First-principles data

DFT (PBEsol) run on Ni3Al in Pm-3m, #221, L1_2 structure, uniaxial tension along [110], all other stress components relaxed finished: transverse strain along [001] at 1% tensile strain = -0.7 %, transverse strain along [001] at 2.5% tensile strain = -1.8 %, transverse strain along [001] at 5% tensile strain = -3.9 %, transverse strain along [001] at 6.2% tensile strain = -5.1 %, transverse strain along [001] at 7.5% tensile strain = -6.5 %, transverse strain along [001] at 10% tensile strain = -9.3 %
ωB97M-V/SMD//B3LYP-D4 run on the first intermediate in the aqueous cleavage of the Si-O bond of Si(OSiH3)(OH)2-OSiH3 (a cluster model of SiO2) by HF2⁻, 2 further explicit waters, etchant at 1 mol/L, associative path; at this point: adduct finished: Si-O WBO (bond to leaving group) = 0.52, IAO charge on the central Si atom = 1.90 e, charge of the departing O atom in the intrinsic atomic orbital basis = -1.01 e, bond order (Wiberg) of the new Si–F linkage = 0.47
r2SCAN+rVV10 run on amorphous Si3N4 with 4.3 NH2/nm² and 4.3 NH/nm², gain peak (mostly the symmetric C-H stretch of CH3 bonded to N) in the infrared difference spectrum (after less before, reacting groups only, field normal to the surface, 20 cm-1 line width) of the step N-H* + Hf(NMe2)4 → N-Hf(NMe2)3* + HNMe2, cell area 1.2 nm² (remark: such values missed their lab check in r2SCAN+rVV10; one small patch, and a learned potential made the glass; the product may have lower forms) finished: wave number (harmonic) = 2916 cm^-1
HSE06-D3(BJ)//r2SCAN+rVV10 run on bare GaSb(110), etch step *Ga + *SbH2 + HCl(g) → *Ga-Cl + SbH3(g) (HCl turning SbH2 into SbH3; once the site has reacted with 2 HCl), 1.58 nm² cell (remark: not checked against measurements; a better way to the gas may need less; a higher saddle may lie on the way; the saddle covers only a later part of the step) finished: effective barrier (largest energy rise from an earlier to a later state along the pathway, including desorption) = 1.76 eV
rev-vdW-DF2 run on clean β-Ga2O3(010) surface, band of the antisymmetric Ga-N stretch of N bonded to two C and two Ga (mixed with the skeletal bend at N bonded to two C and two Ga; skeletal bend at Ga bonded to N and three O; one mode per cell) at the reacting site after the step SiMe3(NMe2) → SiMe3* + NMe2*, cell area 1.4 nm² (remark: such values missed their lab check in r2SCAN+rVV10; the product may have lower forms) finished: wave number (harmonic) = 485 cm^-1
PBEsol ΔSCF on r2SCAN geometries run on HfSiO4 in I4_1/amd, #141, substitutional Ti impurity at the Hf site next to a substitutional N impurity at the O site, charge +1, atom: N with 1 O at 1.51 Å, 1 Si at 1.77 Å, 1 Ti at 2.16 Å and 1 Hf at 2.30 Å, part of the defect (remark: such values missed their lab check) finished: N 1s core-level shift with respect to N_O in the -1 charge state = 4.36 eV
HSEsol run on cassiterite (SnO2), substitutional Sb impurity at the Sn site next to a substitutional Ga impurity at the Sn site, ground-state configuration in each charge state (remark: not checked against measurements) finished: lowest eigenvalue of the elastic dipole tensor in charge state 0 (positive for lattice expansion) = -13.4 eV, intermediate principal elastic dipole component, charge 0 (sign convention: positive = expansive) = -11.0 eV, largest eigenvalue of the defect force-dipole tensor at charge 0 (positive when the defect expands the lattice) = -7.4 eV
DFT-LDA run on perovskite-type SrZrO3 co-doped on the Zr sublattice with 1 Mg and 2 Ta per 8 formula units, zero-stress geometry in P-1, lowest-energy atomic arrangement found, axes chosen so that apc ≤ bpc ≤ cpc (remark: the same calculation in r2SCAN+rVV10 missed its lab check) finished: polar soft-mode frequency ωSM along a = 89 cm^-1, soft-mode frequency (E ∥ b) = 79 cm^-1, ω_soft (E ∥ c) = 142 cm^-1, soft-mode fraction of the ionic dielectric tensor component ε_ion,aa = 0.11, fractional soft-mode contribution to ε_ion along b = 0.10, Δε_soft/ε_ion along c = 0.16
r2SCAN meta-GGA run on In2O3 in the amorphous phase, O atom (bonded to 4 In; 3.93 Å from the defect) at interstitial H (charge -1; as H on metal; nearest metals In at 2.1 Å, In at 2.2 Å, In at 2.4 Å, In at 2.5 Å and In at 3.2 Å) (remark: not checked against measurements; a learned potential made the glass; usually not the lowest form at this charge; includes a lasting rearrangement of the glass; without the cell's charged background, about 0.2 eV higher per unit of positive charge; with the core hole its sign may differ) finished: ΔEB(O 1s, initial state) with respect to the pristine-film O average = -0.19 eV, change in the atom's initial-state O 1s binding energy on introducing the defect = 0.08 eV
TASK on r2SCAN+rVV10 geometries run on a shorted capacitor of tetragonal (P42/nmc) HfO2 (100) between N-ended TiN(111) electrodes, 8 cation planes thick, clamped to the polar phase's lattice, pseudocubic indices, fourfold axis in the plane along the polar phase's long axis, rock-salt TiN strained to fit the film, abrupt single-domain model (remark: not checked against measurements; an electrode reconstructed) finished: magnitude of the film's internal electric field along the surface normal = 0.4 MV/cm
ωB97X-D3(BJ) run on gaseous Ti(C5Me5)H3⁺, doublet, rearranged, cation of: trihydrido(pentamethylcyclopentadienyl)titanium finished: zero-point vibrational energy = 6.742 eV
harmonic transition-state theory on RPBE//rev-vdW-DF2 run on reaction Ru(chd)(CO)3* → Ru(chd)(CO)2* + CO* on Ru/Si-terminated CsCl-type RuSi(110), chd: 1,3-cyclohexadiene (remark: the reactant is unbound in this method, so this means little) finished: base-10 logarithm of the forward reaction rate constant in s⁻¹ at 200 °C = 8.9, base-10 logarithm of the forward reaction rate constant in s⁻¹ at 300 °C = 9.6, base-10 logarithm of the forward reaction rate constant in s⁻¹ at 400 °C = 10.1
HSE06 hybrid DFT run on α-Al2O3 in R-3c, #167, substitutional Zr impurity at the Al site next to a substitutional La impurity at the Al site, charge +2, spin 1/2, about C1 symmetry, nucleus: O with 3 Al at 1.87 to 1.94 Å, 1 O at 2.09 Å and 1 La at 2.21 Å, 2.09 Å from the atom with the most spin finished: local p-channel spin population (PAW-sphere projection) = 0.321 electrons
r2SCAN molecular dynamics run on WSe2, recoiling Se atom, 2H polytype, bonded to 3 W, 150-atom cell at 0 K, at r2SCAN+rVV10's lattice, kicked along [-0.18 -0.82 1 0.12], 50° from pointing at a bonded neighbour, on a line that passes 0.8 Å from the W atom 4.1 Å ahead, one trajectory after a recoil of 51.4 eV finished: recoil atom kinetic energy after 695.27 fs = 0.39 eV, recoil atom kinetic energy after 1040.04 fs = 1.62 eV, recoil atom kinetic energy after 1558.69 fs = 0.02 eV
finite-field PBEsol run on a-HfO2 with 6.7 surface OH sites per nm², those unreacted O-H bonds that were held in place (1 per cell) around the step O-H* + O-HfCl3* → (O)2HfCl2* + HCl (earlier: HfCl4 binds at O-H and loses Cl as HCl), cell area 1.2 nm² (remark: not checked against measurements; one small patch, and a learned potential made the glass; each bond is taken as a local mode) finished: combined infrared band strength of their stretches prior to the step, for polarisation normal to the surface = 33 km/mol
r2SCAN ΔSCF on HSE06+D3(BJ) geometries run on non-crystalline SiO2 on top of a single MoS2 monolayer, S atom (bonded to 3 Mo at 2.37 to 2.38 Å; 2.8 Å from the defect's centre; 1.5 Å into the monolayer MoS2 from the interface) at an S vacancy with added 2 F (charge -1; spin moment 1 μB; 0.7 Å into the monolayer MoS2 from the interface) in a stack (remark: atoms' shifts narrowly missed their lab check; one small model of the interface; the mean of any spin-split line; includes a wider rearrangement of the stack; atoms move off their sites) finished: S 2p core-level shift vs. the average line in pristine monolayer MoS2 = -0.34 eV
r2SCAN ΔSCF on r2SCAN+rVV10 geometries run on clean (100)-oriented TiN surface, Cl atom (bonded to Ti of the surface; one of 2 alike) of intact adsorbed GaCl3, adsorbed at a surface density of 0.86 × 10¹⁴ per cm² (remark: its lab check passed, but had no case like this; partly dissociated, with a bond stretched by over 18%; at best metastable, as a reacted form is lower) finished: Cl 2p3/2 BE (vs. EF, one-point calibration to experiment) = 198.17 eV
HSE06 hybrid DFT run on N DB with two Si back bonds and one Ga back bond near the Si3N4/Al0.25Ga0.75N interfaces on the polar faces, 1.4 Å inside a-Si3N4, from interface 1, the metal face (0001) of Al0.25Ga0.75N against Si3N4 (remark: one site in one model; shallow levels aren't counted; the carrier is trapped on other atoms nearby) finished: stable charge state q at EF = EV (Al0.25Ga0.75N) = 1 e, charge state with the lowest formation energy for EF at the CBM of Al0.25Ga0.75N = -1 e
r2SCAN+rVV10//rev-vdW-DF2 run on the reaction SiHCl3* → SiHCl2* + Cl* on Ni-terminated δ-Ni2Si(100) (axes b < a < c) precovered with 22.9 Ni per nm², 1.05 nm² cell (remark: the same calculation in rev-vdW-DF2 missed its lab check on clean surfaces' barriers; may include the slab's own magnetism; the saddle is mainly another motion than the bond's breaking) finished: reverse activation barrier from the separately adsorbed products = 2.77 eV, transition-state energy referenced to the vapor-phase reactant = -0.81 eV
harmonic transition-state theory on optB88-vdW//rev-vdW-DF2 run on the reaction SiH3CH3* → SiH2CH3* + H* on Si-terminated NiSi2(111) precovered with 5.2 CH3 per nm², 1.15 nm² cell (remark: the same calculation in rev-vdW-DF2 missed its lab check on clean surfaces' barriers) finished: base-10 logarithm of the forward reaction rate constant in s⁻¹ at 200 °C = 1.8, base-10 logarithm of the forward reaction rate constant in s⁻¹ at 300 °C = 3.5, base-10 logarithm of the forward reaction rate constant in s⁻¹ at 400 °C = 4.7, common logarithm of the rate constant of the back reaction in s⁻¹ per site, at 300 °C and unit coverages = 1.4, log10 of the reactive sticking coefficient at 300 °C, neglecting site blocking by the layer = -8.4
LAK on r2SCAN geometries run on amorphous InGaZnO4 of low density (5.53 g/cm³), Ga atom (with a share of the trapped electrons; neighbours O at 1.87, 1.90 and 1.93 Å; nearest metal In at 2.72 Å; 1.76 Å from the defect) at an O vacancy (charge 0; the missing O was bonded to 2 In and 2 Ga; nearest metals Ga at 1.8 Å, In at 1.9 Å, Ga at 2.4 Å, In at 2.6 Å and Ga at 3.4 Å) (remark: such values missed their lab check; a learned potential made the glass) finished: ⁷¹Ga C_Q = -13.8 MHz, ηQ = 0.65
HSE06 on r2SCAN geometries run on amorphous In-Ga-Zn oxide (In:Ga:Zn = 3:1:1), O atom (bonded to 2 In and 2 Zn at 1.94 to 2.45 Å), defect-free, quenched sample 6 (remark: such values missed their lab check; a learned potential made the glass; the sign means little, as η is near 1) finished: electric quadrupole coupling constant C_Q of the O-17 nucleus = -3.88 MHz
r2SCAN on r2SCAN+rVV10 geometries run on bare Rh(111), surface Rh atom (bonded to 9 Rh, and to C of the adsorbate; 0.1 Å above the adsorbate-free surface's top heavy atom; one of 2 alike) beside intact adsorbed CpH, coverage 1.01 per nm² finished: Bader charge on Rh in the ground state = 0.04 e, net Bader charge of the core-ionized rhodium atom, core-hole charge included = -0.08 e, max–min spread in initial-state Rh 3d5/2 chemical shifts among like atoms = 0.07 eV
harmonic transition-state theory on RPBE//rev-vdW-DF2 run on decomposition of adsorbed SiH(CH3)3 to adsorbed SiH(CH3)2 and adsorbed CH3 on Ir(111) with 11.6 preadsorbed F atoms per nm², surface cell area 1.03 nm² (remark: an adsorbed state may be short-lived; only an estimate, as no saddle converged; may be too fast, as any rise to the separated fragments isn't counted) finished: base-10 logarithm of the forward reaction rate constant in s⁻¹ at 200 °C = -2.9, base-10 logarithm of the forward reaction rate constant in s⁻¹ at 300 °C = -0.5, base-10 logarithm of the forward reaction rate constant in s⁻¹ at 400 °C = 1.2
r2SCAN meta-GGA run on anatase TiO2, diffusion of interstitial Ca, path: the lowest for long-range travel, charge +2 (remark: a rival form or path lies close; it may have changed its form; not checked against measurements) finished: migration barrier Em (ε_biaxial = -2%, (001) plane) = 1.005 eV, migration barrier Em (ε_biaxial = +2%, (001) plane) = 0.855 eV
r2SCAN+rVV10 run on Ta2O5 glass, reaction Ta-O + CH3OH → Ta-OCH3 + H-O of one molecule with one Ta-O bond, attack on the Ta of an TaO6 unit at one 1.9 Å bond chosen for a low saddle point, leaving O shared by 2 Ta with a bridging angle of 130° (remark: a learned potential made the glass; other bonds change too) finished: ΔZPE of the pre-reaction complex (vs. free molecule + bare glass) = 0.14 eV
HSE06 ΔSCF on r2SCAN+rVV10 geometries run on amorphous SiO2 surface with OH at an areal density of 4.1 nm⁻², Ti atom (in I2Ti; bonded to 2 I, and to 2 O of the surface) of the adsorbed product of the step O-H* + O-TiI3* → (O)2TiI2* + HI (earlier: TiI4 binds at O-H and loses I as HI), adsorbed at a surface density of 0.69 × 10¹⁴ per cm² (remark: not checked against measurements; one small patch, and a learned potential made the glass; the surface is metastable, as it has a lower form; the product may have lower forms; less sure for a transition metal in a compound) finished: core-level Ti 2p3/2 binding-energy shift (relative to Ti bonded to 4 I in gaseous titanium tetraiodide) = 0.36 eV
HSE06 on r2SCAN geometries run on amorphous In-Ga-Zn oxide (In:Ga:Zn = 3:2:1), O atom (bonded to 1 In, 1 Ga and 1 Zn at 1.83 to 2.13 Å), defect-free, quenched sample 3 (remark: such values missed their lab check; a learned potential made the glass) finished: electric quadrupole coupling constant C_Q of the O-17 nucleus = 5.26 MHz
r2SCAN+rVV10 run on Si(100)-(2×1) with H-Si-Si-H surface dimers, reaction Si-H* + Ni(iPr-amd)2 → Si-Ni(iPr-amd)* + HiPr-amd (ligand exchange on a hydrogen-ended surface; iPr-amd = N,N'-diisopropylacetamidinato), 1.18 nm² surface cell (remark: crowded by its periodic images) finished: R(H-N) in the transition-state geometry, new bond = 1.69 Å, R(Ni-Si) in the transition-state geometry, new bond = 2.80 Å, TS bond length of the Si–H bond that is cleaved = 1.63 Å, TS bond length of the shorter of the two Ni–N bonds that are cleaved = 1.96 Å, TS bond length of the longer of the two Ni–N bonds that are cleaved = 2.89 Å, lower bound on the imaginary mode frequency at the first-order saddle point = 460 cm^-1
PBEsol on r2SCAN geometries run on Nb2N in P-31m, #162, interstitial Sn atom (remark: not checked against measurements; a lower, disordered structure isn't counted; it pushes an atom of N off its site) finished: Sn defect formation energy (reference: elemental bulk Sn) = 8.47 eV
rev-vdW-DF2 run on bare hexagonal La2O3(0001), ordered monolayer of the carboxylic acid C7H6O2 (R-COOH → RCOO* + H*, R = phenyl, H* on a surface anion) (remark: not checked against measurements; a small difference, which magnifies errors; at one density or more, includes a rearrangement of the surface) finished: differential reaction energy per molecule from 2.99 to 3.74 molecules/nm² (negative = favorable) = -2.0 eV, differential reaction energy per molecule from 3.74 to 4.99 molecules/nm² (negative = favorable) = -2.3 eV
HSE06 hybrid DFT run on ordered Hf0.5Zr0.5O2 in Pc, #7, substitutional Y impurity at the Zr site next to a substitutional W impurity at the Hf site, polar orthorhombic phase, Hf and Zr in alternate (001) planes, charge -1, spin 1, about C1 symmetry, nucleus: W with 7 O at 1.96 to 2.28 Å, part of the defect and with the most spin (remark: transition-metal guests' couplings missed their lab check; much of the isotropic part may be the PAW potential's error; the PAW potential made test molecules' isotropic parts too large; the orbital term is left out, and may be large; the isotropic part lacks core polarization; in a test radical the isotropic part was over 25% off the all-electron value) finished: ¹⁸³W hyperfine tensor principal value of smallest magnitude = -159 MHz, ¹⁸³W A-tensor principal component with the second-largest absolute value = -186 MHz, A(¹⁸³W) principal value (largest in magnitude) = -190 MHz